Simulation summary

Compound & Symmetry & Case & Theory & Remark & Result \\
\hline
Co3PdNi2 & P-6m2 & - & DFT-PBEsol & - & polycrystalline transverse sound velocity 3.137 km s⁻¹; Debye temperature derived from elastic moduli 466.0 K \\
Sc₄SbS₄ & C2/m & - & DFT-r2SCAN & - & calculated density 3.650 g/cm3; average nearest-neighbor distance 2.587 Å; lattice constant a 12.79 Å; lattice constant b 3.772 Å; lattice parameter c 9.402 Å; interaxial angle β in the conventional cell 120.4 degrees \\
Ru2BiO6 & P-31m & - & DFT-PBEsol & - & formation energy -1.07 eV per atom \\
Al₆NAsSb₄ & C2 & neutral vacant Sb site (site 4 of 4), 36-atom simulation cell, with respect to the elemental phases & MACE-MPA-0+D3(BJ) (machine-learned potential) & - & E_f 2.24 eV \\
TlAlSe₂ & I4/mcm & - & evGW0@r2SCAN & - & computed electronic band gap 1.29 eV \\
In₆Ga₂As₅Sb₃ & Pm & As-site Te (site 3 of 5), 1 out of 10 & DFT-r2SCAN & - & lattice constant a 8.773 Å; lattice constant b 4.420 Å; lattice parameter c 12.43 Å; average distance from the dopant site to its 4 nearest neighbors 2.926 Å; ΔV/V (per-atom volumes) 2.370 % \\
CaYO4 & Cm & (010) surface, 7.5 Å film & DFT-HSE06 & - & VBM depth below vacuum 5.76 eV \\
Mg4Y5Zn & P4/mmm & - & DFT-HSE06 & - & formation energy -0.19 eV per atom \\
ordered Ti₅Ge₁.₅Si₁.₅ & P6̄2m & Si-site Ga, 1 out of 6 & HISS & - & electronic DOS in a window of about ±0.4 eV centered on the Fermi energy 0.387 states/eV per atom \\
(1 1 0) Hf₅Co₄Zn surface & P4/mmm & film thickness 4.4 Å & DFT-PBEsol & - & work function φ 3.95 eV \\
Ge3Si2C & I-4m2 & - & DFT (LDA) & without LO-TO splitting & highest Γ-point phonon frequency 560 cm-1 \\
NbW₂S₄Te₂ & P1 & neutral vacant Te site (site 2 of 2), simulation box of 36 atoms & rVV10 & - & electronic DOS in a window of about ±0.4 eV centered on the Fermi energy 0.414 states/eV per atom \\
CaH₂O₂-II & - & neutral vacant H site (site 2 of 2), simulation box of 40 atoms & DFT-PBEsol & - & total spin moment m_s of the cell 1 Bohr magnetons; max. atomic spin moment m_s 0.649 Bohr magnetons \\
(1 0 0) ZrRhAu surface & I4mm & film thickness 8.5 Å & DFT-PBEsol & - & γ_surf 2.15 J/m2 \\
MnPd₁₀ & C2/m & - & vdW-DF2 & - & electronic DOS in a window of about ±0.4 eV centered on the Fermi energy 1.433 states/eV per atom; spin polarization near E_F 7.01 %; max. atomic spin moment m_s 3.797 Bohr magnetons \\
(1 0 0) Ca₂AsH surface & P4/nmm & film thickness 8.7 Å & HSE03 & - & computed electronic band gap 1.80 eV \\